First-principles data

crystal & symmetry & method & density of states within about 0.2 eV of the Fermi level [states/eV per atom] & spin polarisation near the Fermi level [%] & largest spin moment on one atom [μB] \\
\hline
rhombohedral Cu₂SnGeO₆ & R3 & PBE & 0.600 & -99.90 & 0.645 \\